Computed values

CH4* → CH3* + H* on the Al-terminated NiAl(100) surface was studied in rev-vdW-DF2 (remark: this method missed its lab check), where its energy barrier for the surface reaction from the adsorbed initial state equals 0.91 eV and its saddle-point energy with respect to the gaseous reactant equals 0.81 eV.